First-principles data

RhFe$_{2}$Ti(110) surface in F$\bar{4}$3m, film 8.3 angstroms in thickness; PBEsol (remark: doubtful); net magnetic moment μ: 1.10 μB/atom